- C5H5FBrN (P21/m), under 1.5 GPa: r2SCAN+D3(BJ) (remark: doubtful) reciprocal of the direction-averaged inverse hole effective mass 1.941 m_0
- CClN (I4mm), under 3 GPa: LDA reciprocal of the direction-averaged inverse hole effective mass 1.266 m_0
- LiRhS2 (R-3m): PBEsol reciprocal of the direction-averaged inverse hole effective mass 1.464 m_0, Hill shear modulus 32.26 GPa, E_VRH 84.34 GPa, c11 165.4 GPa, c12 67.07 GPa
- Cs2TeO2F4 (I4/mmm): r2SCAN (remark: doubtful) reciprocal of the direction-averaged inverse hole effective mass 4.127 m_0
- TiSeO5 (C2/c): PBEsol reciprocal of the direction-averaged inverse hole effective mass 1.595 m_0
- MgZnC2N4 (R-3m): mBEEF reciprocal of the direction-averaged inverse hole effective mass 1.411 m_0
- Ag2HgSnS2Te2 (Fmm2): TASK (remark: doubtful: the gap is so narrow that the bands may be inverted) reciprocal of the direction-averaged inverse hole effective mass 0.196 m_0
- BiSbSe3 (C2/m): r2SCAN+D3(BJ) reciprocal of the direction-averaged inverse hole effective mass 0.468 m_0
- KIBr (Cm): r2SCAN (remark: doubtful) reciprocal of the direction-averaged inverse hole effective mass 0.422 m_0
- Hf2SnS2Se4 (P3m1), under 1 GPa: r2SCAN+D3(BJ) reciprocal of the direction-averaged inverse hole effective mass 0.294 m_0
- SrCaMgPAs (Cmc21), (100)-plane biaxial strain: +3.6%: r2SCAN reciprocal of the direction-averaged inverse hole effective mass 0.444 m_0, E_strain 17.56 meV atom⁻¹, half-trace of the in-plane stress tensor (compression negative) 2.970 GPa
- Li2HgSiSe3Te (P1), P1 order with 50% unlike pairs: HLE16 (remark: doubtful) reciprocal of the direction-averaged inverse hole effective mass 1.222 m_0
- Sn6H12N3OP (R3m): r2SCAN+rVV10 (remark: doubtful) reciprocal of the direction-averaged inverse hole effective mass 6.228 m_0
- CdI3 (C2): r2SCAN reciprocal of the direction-averaged inverse hole effective mass 1.482 m_0, median energy of optical transitions 5.332 eV
- MgCd3SSe3 (P3m1), -4.5% equibiaxial strain in (0001), other strain components zero: r2SCAN reciprocal of the direction-averaged inverse hole effective mass 0.380 m_0, E_strain 47.09 meV atom⁻¹, half-trace of the in-plane stress tensor (compression negative) -6.460 GPa
- BeO (P42/mnm), +3% biaxial strain in the (100) plane, other dimensions held: mBEEF reciprocal of the direction-averaged inverse hole effective mass 1.348 m_0, median energy of optical transitions 14.90 eV, E_strain 19.66 meV atom⁻¹, half-trace of the in-plane stress tensor (compression negative) 14.48 GPa